Simulation summary

When Sn2Si3Ge5 (R3m) is calculated with r²SCAN (remark: doubtful: it includes the strain energy of another functional's geometry), the formation energy from the elements is 0.08 eV per atom.

When ZrPb4Ge5 (I-4) is calculated with PBEsol, the formation energy from the elements is 0.35 eV per atom.

We ran PBE+D3(BJ) on TlGaSSe (P3m1) and found that its formation energy from the elements is -0.37 eV per atom.

When AgSe (C2/c) is calculated with SCAN (remark: doubtful: it includes the strain energy of another functional's geometry), the formation energy from the elements is -0.03 eV per atom.

We ran AM05 on GePbCSn (P3m1) and found that its formation energy from the elements is 0.76 eV per atom.

We ran PET-OMAD-S (machine-learned potential) on WReS2Te2 (P-6m2) (remark: doubtful: it includes the strain energy of another functional's geometry) and found that its formation energy from the elements is -0.29 eV per atom.

When Ga2AlBSb4 (Pm) is calculated with MACE-MPA-0 (machine-learned potential), the formation energy from the elements is 0.05 eV per atom.

When Mn5Sn3 (P6_3/mcm) is calculated with MS2 (remark: doubtful: it includes the strain energy of another functional's geometry), the formation energy from the elements is 0.06 eV per atom.

When CdHgSe2 (P-4m2) is calculated with PBEsol, the formation energy from the elements is -0.37 eV per atom.

We ran r²SCAN on Fe2ZrWO8 (Amm2) (remark: not the ground state; doubtful: it includes the strain energy of another functional's geometry) and found that its formation energy from the elements is -2.17 eV per atom.

We ran PBEsol on GeAl (Cmmm) and found that its formation energy from the elements is 0.15 eV per atom.

When InGaSb2 (R-3m) is calculated with r2SCAN+SOC (remark: doubtful: it includes the strain energy of another functional's geometry), the formation energy from the elements is 0.01 eV per atom.

When MnNiP (Pnma) is calculated with PBE, the formation energy from the elements is -0.58 eV per atom.

We ran PBEsol on Lu2YSc3O9 (P3m1) and found that its formation energy from the elements is -3.55 eV per atom.

When BaSrZr2O6 (Cmmm) is calculated with r²SCAN, the formation energy from the elements is -3.58 eV per atom.

We ran PET-OMAD-S (machine-learned potential) on Mg2Cd (Fm-3m) and found that its formation energy from the elements is 0.04 eV per atom.

When SnSiO4 (P6_3) is calculated with r2SCAN+D3(BJ) (remark: doubtful: it includes the strain energy of another functional's geometry), the formation energy from the elements is -2.16 eV per atom.

We ran PBE on CdZn2O3 (Imm2) and found that its formation energy from the elements is -1.28 eV per atom.

When Ga7NSb6 (R3m) is calculated with PW91 (remark: doubtful: it includes the strain energy of another functional's geometry), the formation energy from the elements is -0.01 eV per atom.

When InGa2PSb2 (I-4m2) is calculated with SCAN (remark: doubtful: it includes the strain energy of another functional's geometry), the formation energy from the elements is -0.16 eV per atom.

We ran PBE on BaSrTi2O6 (P4/mmm) and found that its formation energy from the elements is -3.12 eV per atom.

When L12 AuAg3 (Pm-3m) is calculated with PW91, the formation energy from the elements is -0.05 eV per atom.

We ran PBE on Cd2CrO4 (I4/mmm) and found that its formation energy from the elements is -1.23 eV per atom.

We ran PBEsol on Ca6MgTl (R-3m) and found that its formation energy from the elements is -0.11 eV per atom.

When Sn5Cd3O8 (P4mm) is calculated with rVV10, the formation energy from the elements is -1.20 eV per atom.

When Ba3ZrTi2O9 (Cmmm) is calculated with MACE-MPA-0 (machine-learned potential), the formation energy from the elements is -3.26 eV per atom.

When PtSTe (P-6m2) is calculated with LDA, the formation energy from the elements is -0.06 eV per atom.

When Sn2SrCaTi4O12 (I4/mmm) is calculated with MACE-MPA-0 (machine-learned potential), the formation energy from the elements is -2.82 eV per atom.

We ran PBE on YCd2Ge2 (P-3m1) and found that its formation energy from the elements is -0.31 eV per atom.

We ran MACE-MPA-0 (machine-learned potential) on zinc blende MgSe and found that its formation energy from the elements is -1.26 eV per atom. In the lab, MgSe (phase not stated) shows a formation enthalpy of -65.2 kcal/mol, or -1.41 eV/atom (298 K).

When In2Ga3PAs4 (R3m) is calculated with PBEsol, the formation energy from the elements is -0.25 eV per atom.

We ran BLYP on HfTi2VSi4 (Pmmm) (remark: doubtful: it includes the strain energy of another functional's geometry) and found that its formation energy from the elements is -0.17 eV per atom.